First-principles data

With r²SCAN, we obtain for CdSrCrSnO6 (F-43m) a mass density of 6.447 g/cc, a nearest-neighbor distance averaged over all atoms of 2.085 Å, a cell parameter a of 7.835 Å and a ⟨d⟩ from the Cd site to its 12 NNs of 2.771 Å.